Simulation summary

- a-In-Ga-O (cation ratio In:Ga = 2:1), In atom (bonded to 5 O; 3.93 Å from the defect) at an O vacancy holding one H (charge -1; as H on metal; the missing O was bonded to 2 In and 1 Ga; nearest metals Ga at 1.8 Å, In at 2.0 Å, In at 2.4 Å, In at 3.4 Å and In at 3.5 Å): r2SCAN (remark: such values missed their lab check, which had only other elements; a learned potential made the glass; it may ionize in a larger cell; metals trap two of the electrons, and in HSE06 such forms are almost never as stable as charge +1; includes a lasting rearrangement of the glass; the sign means little, as η is near 1) ¹¹⁵In quadrupole coupling C_Q (eQV_zz/h) 104 MHz, η$_Q$ 0.98
- a-InGaZnO$_4$, In atom (bonded to 5 O; 3.54 Å from the defect) at an O vacancy with one H 4.0 Å away (charge -1; as H on metal; the missing O was bonded to 1 In, 1 Ga and 1 Zn; the metals nearest to the vacant site are Ga at 1.4 Å, In at 1.7 Å, Zn at 2.2 Å, Zn at 3.3 Å and In at 3.5 Å): HSE06 on r²SCAN geometries (remark: such values missed their lab check, which had only other elements; a learned potential made the glass; metals trap two of the electrons, and in HSE06 such forms are almost never as stable as charge +1) ¹¹⁵In quadrupole coupling C_Q (eQV_zz/h) -198 MHz
- amorphous In2O3, In atom (bonded to 6 O at 2.14 to 2.19 Å), defect-free, quenched sample 7: HSE06 on r²SCAN geometries (remark: such values missed their lab check, which had only other elements; a learned potential made the glass) ¹¹⁵In quadrupole coupling C_Q (eQV_zz/h) 92 MHz
- a-In-Zn-O (cation ratio In:Zn = 1:2), In atom (bonded to 5 O at 2.07 to 2.28 Å) (the lower in coupling of 2 such), defect-free, melt-quenched sample 6: r2SCAN (remark: such values missed their lab check, which had only other elements; a learned potential made the glass) ¹¹⁵In quadrupole coupling C_Q (eQV_zz/h) -193 MHz, η$_Q$ 0.88
- a-In–Ga–Zn–O with cation ratio In:Ga:Zn = 1:1:2, In atom (bonded to 6 O; 2.34 Å from the defect) at an O vacancy (charge +2; the missing O was bonded to 2 In and 2 Zn; nearest metals Zn at 1.8 Å, In at 2.3 Å, In at 2.3 Å, Zn at 2.8 Å and Ga at 3.3 Å): r2SCAN (remark: such values missed their lab check, which had only other elements; a learned potential made the glass) ¹¹⁵In quadrupole coupling C_Q (eQV_zz/h) -247 MHz, η$_Q$ 0.78
- a-In-Zn-O (cation ratio In:Zn = 1:1), In atom (bonded to 5 O; 3.60 Å from the defect) at interstitial H (charge -1; as H on metal; nearest metals Zn at 1.6 Å, In at 2.0 Å, In at 2.7 Å, Zn at 2.7 Å and Zn at 2.8 Å): r2SCAN (remark: such values missed their lab check, which had only other elements; a learned potential made the glass; usually not the lowest form at this charge; includes a lasting rearrangement of the glass) ¹¹⁵In quadrupole coupling C_Q (eQV_zz/h) -213 MHz, η$_Q$ 0.64
- a-In-Zn-O (cation ratio In:Zn = 5:1), In atom (bonded to 6 O; 3.66 Å from the defect) at interstitial H (charge +1; as a hydroxyl; nearest metals Zn at 2.4 Å, In at 2.6 Å, In at 2.7 Å, In at 3.0 Å and In at 3.1 Å): LAK on r²SCAN geometries (remark: such values missed their lab check, which had only other elements; a learned potential made the glass) ¹¹⁵In quadrupole coupling C_Q (eQV_zz/h) -293 MHz
- a-In–Ga–Zn–O with cation ratio In:Ga:Zn = 2:3:1, In atom (bonded to 5 O at 2.08 to 2.18 Å), defect-free, melt-quenched sample 7: r2SCAN (remark: such values missed their lab check, which had only other elements; a learned potential made the glass) ¹¹⁵In quadrupole coupling C_Q (eQV_zz/h) 251 MHz, η$_Q$ 0.53
- a-In–Ga–Zn–O with cation ratio In:Ga:Zn = 5:1:3, In atom (with a share of the trapped electrons; neighbours O at 2.09, 2.17, 2.28 and 2.35 Å; nearest metal In at 2.76 Å; 1.84 Å from the defect) at an O vacancy with one H 2.4 Å away (charge -1; as H on metal; the missing O was bonded to 2 In, 1 Ga and 1 Zn; the metals nearest to the vacant site are In at 1.5 Å, In at 1.8 Å, Zn at 2.6 Å, Ga at 2.9 Å and Zn at 3.7 Å): r2SCAN (remark: such values missed their lab check, which had only other elements; a learned potential made the glass; it may ionize in a larger cell; metals trap two of the electrons, and in HSE06 such forms are almost never as stable as charge +1) ¹¹⁵In quadrupole coupling C_Q (eQV_zz/h) -190 MHz, η$_Q$ 0.51
- a-In-Zn-O (cation ratio In:Zn = 1:3), In atom (bonded to 6 O; 3.97 Å from the defect) at an O vacancy holding two H (charge +2; as one H on metal and a hydroxyl; the missing O was bonded to 3 In and 1 Zn; nearest metals Zn at 1.7 Å, In at 2.0 Å, In at 2.6 Å, In at 3.0 Å and In at 3.6 Å): r2SCAN (remark: such values missed their lab check, which had only other elements; a learned potential made the glass) ¹¹⁵In quadrupole coupling C_Q (eQV_zz/h) 211 MHz, η$_Q$ 0.49
- a-In–Ga–Zn–O with cation ratio In:Ga:Zn = 3:1:1, In atom (bonded to 6 O at 2.15 to 2.41 Å), defect-free, melt-quenched sample 7: r2SCAN (remark: such values missed their lab check, which had only other elements; a learned potential made the glass) ¹¹⁵In quadrupole coupling C_Q (eQV_zz/h) 189 MHz, η$_Q$ 0.73
- a-In–Ga–Zn–O with cation ratio In:Ga:Zn = 2:1:1, In atom (bonded to 5 O; 3.00 Å from the defect) at an O vacancy holding one H (charge -1; as H on metal; the missing O was bonded to 1 In and 2 Ga; nearest metals Ga at 1.9 Å, Ga at 2.0 Å, In at 2.3 Å, In at 3.0 Å and Zn at 3.5 Å): r2SCAN (remark: such values missed their lab check, which had only other elements; a learned potential made the glass; it may ionize in a larger cell; metals trap two of the electrons, and in HSE06 such forms are almost never as stable as charge +1) ¹¹⁵In quadrupole coupling C_Q (eQV_zz/h) 159 MHz, η$_Q$ 0.61
- amorphous In-Ga oxide (In:Ga = 1:2), In atom (bonded to 6 O; 3.91 Å from the defect) at an O vacancy holding two H (charge +2; as one H on metal and a hydroxyl; the missing O was bonded to 2 In and 1 Ga; nearest metals Ga at 1.9 Å, In at 2.7 Å, Ga at 3.0 Å, Ga at 3.2 Å and In at 3.4 Å): LAK on r²SCAN geometries (remark: such values missed their lab check, which had only other elements; a learned potential made the glass) ¹¹⁵In quadrupole coupling C_Q (eQV_zz/h) -187 MHz
- a-In-Zn-O (cation ratio In:Zn = 2:1), In atom (bonded to 5 O and 1 H; to 6 O without the defect; 2.16 Å from the defect) at an O vacancy holding two H (charge 0; as two H on metals; the missing O was bonded to 4 In; nearest metals In at 2.1 Å, In at 2.3 Å, In at 2.4 Å, In at 2.8 Å and Zn at 3.7 Å): HSE06 on r²SCAN geometries (remark: such values missed their lab check, which had only other elements; a learned potential made the glass; the sign means little, as η is near 1) ¹¹⁵In quadrupole coupling C_Q (eQV_zz/h) -289 MHz
- a-In–Ga–Zn–O with cation ratio In:Ga:Zn = 4:1:1, In atom (with a share of the trapped electrons; neighbours O at 2.06, 2.15 and 2.15 Å; nearest metal In at 2.74 Å; 4.9 Å from the defect) at interstitial H (charge -1; as a hydroxyl; nearest metals Zn at 2.5 Å, In at 2.5 Å, In at 2.7 Å, In at 2.8 Å and In at 3.0 Å): HSE06 on r²SCAN geometries (remark: such values missed their lab check, which had only other elements; a learned potential made the glass; metals trap two of the electrons, and in HSE06 such forms are almost never as stable as charge +1; includes a lasting rearrangement of the glass) ¹¹⁵In quadrupole coupling C_Q (eQV_zz/h) -363 MHz, η$_Q$ 0.65
- a-In-Ga-O (cation ratio In:Ga = 3:1), In atom (with a share of the trapped electrons; neighbours O at 2.08, 2.11, 2.13 and 2.28 Å; nearest metal In at 2.94 Å; 1.83 Å from the defect) at an O vacancy (charge 0; the missing O was bonded to 3 In; nearest metals In at 1.6 Å, In at 1.8 Å, In at 2.3 Å, Ga at 3.6 Å and In at 3.8 Å): LAK on r²SCAN geometries (remark: such values missed their lab check, which had only other elements; a learned potential made the glass; the sign means little, as η is near 1) ¹¹⁵In quadrupole coupling C_Q (eQV_zz/h) -131 MHz, η$_Q$ 0.82
- a-In–Ga–Zn–O with cation ratio In:Ga:Zn = 3:2:1, In atom (bonded to 5 O at 2.08 to 2.31 Å), defect-free, melt-quenched sample 7: r2SCAN (remark: such values missed their lab check, which had only other elements; a learned potential made the glass; the sign means little, as η is near 1) ¹¹⁵In quadrupole coupling C_Q (eQV_zz/h) 254 MHz, η$_Q$ 0.94
- amorphous In-Ga-Zn oxide (In:Ga:Zn = 1:3:6), In atom (bonded to 6 O at 2.15 to 2.28 Å), defect-free, quenched sample 5: HSE06 on r²SCAN geometries (remark: such values missed their lab check, which had only other elements; a learned potential made the glass) ¹¹⁵In quadrupole coupling C_Q (eQV_zz/h) 122 MHz
- a-In-Zn-O (cation ratio In:Zn = 1:5), In atom (bonded to 5 O; 2.98 Å from the defect) at an O vacancy holding two H (charge +2; as one H on metal and a hydroxyl; the missing O was bonded to 4 Zn; nearest metals Zn at 1.7 Å, Zn at 2.0 Å, Zn at 2.2 Å, Zn at 2.6 Å and In at 3.1 Å): r2SCAN (remark: such values missed their lab check, which had only other elements; a learned potential made the glass; includes a lasting rearrangement of the glass) ¹¹⁵In quadrupole coupling C_Q (eQV_zz/h) 172 MHz, η$_Q$ 0.36
- a-In–Ga–Zn–O with cation ratio In:Ga:Zn = 5:1:6, In atom (bonded to 5 O; to 6 O without the defect; 2.18 Å from the defect) at an O vacancy (charge +2; the missing O was bonded to 2 In and 2 Zn; nearest metals Zn at 2.1 Å, In at 2.2 Å, In at 2.6 Å, Zn at 2.8 Å and Zn at 3.1 Å): HSE06 on r²SCAN geometries (remark: such values missed their lab check, which had only other elements; a learned potential made the glass) ¹¹⁵In quadrupole coupling C_Q (eQV_zz/h) 101 MHz
- a-In-Ga-O (cation ratio In:Ga = 1:1), In atom (neighbours O at 2.04, 2.12, 2.22 and 2.24 Å; H at 1.81 Å; nearest metal In at 3.24 Å; 1.81 Å from the defect) at interstitial H (charge -1; as H on metal; nearest metals In at 1.8 Å, In at 2.2 Å, In at 2.5 Å, Ga at 3.0 Å and Ga at 3.2 Å): HSE06 on r²SCAN geometries (remark: such values missed their lab check, which had only other elements; a learned potential made the glass; usually not the lowest form at this charge) ¹¹⁵In quadrupole coupling C_Q (eQV_zz/h) -251 MHz, η$_Q$ 0.40
- amorphous In-Ga-Zn oxide (In:Ga:Zn = 2:1:3), In atom (bonded to 5 O; 2.79 Å from the defect) at interstitial H (charge -1; as a hydroxyl; nearest metals Ga at 2.3 Å, Zn at 2.6 Å, Ga at 2.6 Å, In at 2.8 Å and In at 2.8 Å): LAK on r²SCAN geometries (remark: such values missed their lab check, which had only other elements; a learned potential made the glass; metals trap two of the electrons, and in HSE06 such forms are almost never as stable as charge +1; includes a lasting rearrangement of the glass) ¹¹⁵In quadrupole coupling C_Q (eQV_zz/h) 207 MHz
- a-In–Ga–Zn–O with cation ratio In:Ga:Zn = 2:1:2, In atom (bonded to 5 O; 3.65 Å from the defect) at an O vacancy (charge +2; the missing O was bonded to 2 In, 1 Ga and 1 Zn; nearest metals Ga at 1.6 Å, Zn at 2.1 Å, In at 2.6 Å, In at 2.8 Å and Zn at 3.4 Å): r2SCAN (remark: such values missed their lab check, which had only other elements; a learned potential made the glass) ¹¹⁵In quadrupole coupling C_Q (eQV_zz/h) -269 MHz, η$_Q$ 0.68
- a-In–Ga–Zn–O with cation ratio In:Ga:Zn = 10:1:1, In atom (neighbours O at 2.11, 2.24, 2.24, 2.33 and 2.38 Å; H at 1.76 Å; nearest metal Zn at 3.13 Å; 1.76 Å from the defect) at interstitial H (charge -1; as H on metal; nearest metals In at 1.8 Å, Zn at 2.7 Å, In at 2.9 Å, In at 3.3 Å and Ga at 3.3 Å): r2SCAN (remark: such values missed their lab check, which had only other elements; a learned potential made the glass; the structure isn't a minimum in HSE06; usually not the lowest form at this charge) ¹¹⁵In quadrupole coupling C_Q (eQV_zz/h) -326 MHz, η$_Q$ 0.59